First-principles data

compound, symmetry, system, method, remark, E_f [eV atom⁻¹], observed
Cu2PtRh, #123, -, MS2, doubtful: it includes the strain energy of another functional's geometry, 0.03, -
FeLiNaO2, #36, -, PBE+U, -, -1.63, -
BiMn2I, #156, -, r2SCAN, doubtful: it includes the strain energy of another functional's geometry, -0.17, -
Ge3Pb5C5Sn3, #156, -, LDA, doubtful: it includes the strain energy of another functional's geometry, 0.97, -
CaMnNiP2, I-4m2, -, PBEsol, -, -0.87, -
KAlNb2O6, I-42m, -, SevenNet-0 (machine-learned potential), -, -2.22, -
BiP (bismuth phosphide), #187, -, PBEsol, -, 0.24, -
SiIn, F-43m, -, PBEsol, -, 0.49, -
Ga2NAs, #160, -, PET-OMat-S (machine-learned potential), -, -0.08, -
2H-silicon carbide, #186, started as wurtzite, r2SCAN, doubtful: it includes the strain energy of another functional's geometry, -0.35, "SiC (3C, F-43m): formation enthalpy = -62.7 kJ/mol (298 K)"
PtTaSi, #216, -, MACE-MPA-0 (machine-learned potential), -, -0.38, -
t-hafnium oxide, -, -, r2SCAN, doubtful: it includes the strain energy of another functional's geometry, -3.87, HfO2 (phase not stated): formation enthalpy = -1113.7 kJ/mol
Pt3Nb4P8, #115, -, PBEsol, doubtful: it includes the strain energy of another functional's geometry, -0.53, -
InN (indium nitride), #194, -, PET-MAD-S 1.6 (machine-learned potential), -, 0.23, "InN (wurtzite, P63mc): formation enthalpy = -4.6 kcal/mol (298 K)"
AlTiNi2, #225, -, PBEsol, -, -0.64, -
SrPbTi2O6, P4/mmm, -, LAK, -, -3.08, -
MgSn2Cd3O6, #99, -, vdW-DF-cx, doubtful: it includes the strain energy of another functional's geometry, -1.30, -
Fe2LaSrO6, #123, -, PBEsol, -, -2.36, -
SnHfPb2O6, #225, -, LDA, doubtful: it includes the strain energy of another functional's geometry, -2.35, -
ScSi2TaO8, I-4m2, -, PBEsol, doubtful: it includes the strain energy of another functional's geometry, -3.07, -
tetragonal chromium monoboride, -, -, rev-vdW-DF2, -, -0.53, CrB (Cmcm): formation enthalpy = -75.31 kJ/mol (298 K)
BZrN2Cl, I-4m2, -, vdW-DF-cx, -, -1.45, -
Zr2EuBaO6, #123, -, PBEsol, -, -3.34, -
Al3Sc2YN6, #38, -, PBE, doubtful: it includes the strain energy of another functional's geometry, -1.32, -